DFT results

near-interface La_Hf in an a-HfO2/a-InGaZn4O7 stack, d = 0.8 Å from interface 1 into a-HfO2, local coordination 5 × O; TASK (remark: one site in one model; a metastable level in HSE06; the same calculation in HSE06 missed its lab check); 0/-1 trap level above the valence band edge of amorphous InGaZn4O7: 0.30 eV
gaseous PdCp2, name: bis(cyclopentadienyl)palladium; ωB97M-V//ωB97X-D3(BJ) (remark: a ground state's spin is unsure); spin multiplicity of the ground state: 3
gas-phase ion-pair formation e⁻ + VO(OEt)3 → V(OEt)3⁺ + O⁻ + e⁻; B2GP-PLYP-D3(BJ)//ωB97X-D3(BJ) (remark: not checked against measurements); thermodynamic energy threshold E_thr at 0 K: 11.66 eV
layered hexagonal (held flat) BeO with Mg on 4.17% of the cation sites, stress-free, one quasi-random Be46Mg2O48 cell; r2SCAN+rVV10; mean net Bader charge of Be: 1.76 e; mean net Bader charge of Mg: 1.74 e; mean net Bader charge of O: -1.76 e
interstitial fluorine at the commensurate interface between Ru(0001) and silicon-terminated CoSi2(111), most stable interstitial site that displaces no host atom, one solute atom per 0.86 nm², matched at 7:13 surface cells, rotated by 5.2°, Ru strained by 2% and 2%; r²SCAN (remark: not checked against measurements; an idealized interface, with no sites tried inside the Ru); segregation energy from its most stable form, which pushes one Co off its site into an interstice, in bulk CoSi2 (negative if bound): 0.05 eV
AlN(0001) with 0.75 F per top-layer Al atom, surface F atom (bonded to Al; 0.1 Å below the adsorbate-free surface's top heavy atom; one of 6 alike) beside intact adsorbed SiMe3(NMe2), surface coverage 1.00 nm⁻²; r2SCAN on r2SCAN+rVV10 geometries (remark: the slab has an unscreened polarization field; a bond of the surface opens); Bader effective charge of fluorine in the ground state: -0.85 e; Q_Bader of F (final state, incl. core-hole charge): -0.01 e; max–min spread in initial-state F 1s chemical shifts among like atoms: 0.62 eV
pristine p(2×2)-reconstructed Ge(100) with buckled dimers, C atom (in C2H5; bonded to 2 H and C, and to Ge of the surface) of reacted GaEt3 (split into C4H10Ga (on Ge) and C2H5 (on Ge)), surface coverage 0.78 nm⁻²; HSE06 ΔSCF on r2SCAN+rVV10 geometries (remark: its lab check passed, but had no case like this; other products may be lower); C 1s BE (vs. E_vac of the adsorbate-free surface, one-point calibration to experiment): 288.73 eV
InSb (F-43m) at a substitutional Ge doping level of 4.5×10²⁰ cm⁻³ (In-site dopant fraction x = 3.12%), periodically repeated neutral impurity, at the pure host's r2SCAN+rVV10 lattice constants, SOC not included; TASK on r2SCAN geometries (remark: the same calculation in HSE06 missed its lab check); theoretical dopant-induced band-gap change ΔEg between host-derived band edges: -0.224 eV
4H-carborundum, Al on the C site (AlC), C_k site, net magnetic moment 1 μB when the charge is +4 and 2 μB when it is +3; DD-r2SCAN (remark: it has rearranged away from the named sites; the spin is unsure; one vibration describes it poorly; such barriers missed their lab check, and real ones can be far lower); Eb (Marcus), electron capture, q = +4: 1.15 eV; classical barrier to hole trapping by the defect in charge state +3, from configuration-coordinate curves: 0.17 eV; Marcus hole-capture barrier, q = +3: 0.06 eV
the aqueous cleavage of the Sn-O bond of Sn(OH)-OSnOH (a cluster model of SnO) by H2O2 (keeping its O-O bond), 3 further explicit waters, etchant at 1 mol/L, a path on which the metal first binds the new group; r2SCAN-D4/SMD//B3LYP-D4 (remark: this method missed its lab check; the change with temperature is unreliable; the metal has fewer neighbors than in many solids, so may react far more easily than its film; the metal may hold too few waters; ωB97M-V's barriers on metals are below measured ones; forms with a further bridge, which can be much lower, were left out); log10(k_Eyring/s⁻¹) per bond at 80 °C with 1 mol/L etchant: 7.9
a shorted capacitor of wurtzite Al0.67Sc0.33N (0001) between Mo(110) electrodes, 8 cation planes thick, ordered alloy with zigzag chains of the rarer cation, bcc Mo strained to fit the film, single domain, with Ga in place of all the outermost cations at its top interface, polarized toward the top interface, planes counted from the interface that the polarization points away from; r2SCAN+rVV10 (remark: not checked against measurements); out-of-plane polar shift between the cation and anion sublattices at cation layer 1: 0.56 angstrom; out-of-plane polar shift between the cation and anion sublattices at cation layer 2: 0.53 angstrom; out-of-plane polar shift between the cation and anion sublattices at cation layer 3: 0.53 angstrom; out-of-plane polar shift between the cation and anion sublattices at cation layer 4: 0.54 angstrom; out-of-plane polar shift between the cation and anion sublattices at cation layer 5: 0.53 angstrom; out-of-plane polar shift between the cation and anion sublattices at cation layer 6: 0.52 angstrom
alpha-quartz GeO2, Gd on Ge's site; r²SCAN; minimum Gd–O interatomic distance in charge state -1: 2.15 angstrom; Δr(Gd) from the lattice site, q = -1: 0.28 angstrom
gas-phase ligand exchange Ir(cod)Cp + Al(CH3)3 → Ir(CH3)(cod) + Al(CH3)2Cp, cod: 1,5-cyclooctadiene; ωB97X-D3(BJ); first reactant's reacting Ir–C bond length: 2.19 angstrom; Ir–C Mayer bond order in the first reactant (reacting bond): 1.99; atomic charge of Ir in the first reactant from Hirshfeld population analysis: 0.19 e; length of the reacting Al–C bond in the second reactant: 1.96 angstrom; Al–C Mayer bond order in the second reactant (reacting bond): 1.05; q_Hirshfeld(Al) in reactant 2: 0.59 e
hydroxylated bixbyite In2O3 (111) surface at a bridging-OH density of 3.4 nm⁻², etch step *In + *OH + HF(g) → *In-F + H2O(g) (HF turning OH into H2O), A_cell = 1.78 nm²; HSE06-D3(BJ)//r2SCAN+rVV10 (remark: not checked against measurements; a higher saddle may lie on the way; includes a rearrangement after desorption; no saddle was found; the barrier from the intact adsorbed state is unknown); maximum energy increase from any state to any later state along the reaction path, counting desorption: 0.86 eV
aqueous-phase scission of the Si-N linkage of the cluster Si(NH2)(OH)2-NHSiH3 (model for Si3N4) by HO2⁻, keeping the anion's O-O bond unbroken, 3 added explicit waters, c(etchant) = 1 mol/L, along the associative path; ωB97M-V/SMD//B3LYP-D4 (remark: this method missed its lab check); free energy of the product complex with respect to the isolated reactants at 25 °C: -22.3 kJ/mol
α-cristobalite SiO2(101) with 4.9 single silanols per nm², band of the Si-O stretch of O bonded to Hf and Si (mixed with the Hf-O stretch of O bonded to Hf and Si; one mode per cell) at the reacting site before the step Hf-O-H* + ZnEt2 → Hf-O-ZnEt* + C2H6 (earlier: HfCl4 binds at O-H and loses Cl as HCl, then H2O replaces the grafted group's Cl with OH, releasing HCl (three times)), 1.6 nm² cell; rev-vdW-DF2 (remark: such values missed their lab check in r2SCAN+rVV10); harmonic frequency: 1020 cm⁻¹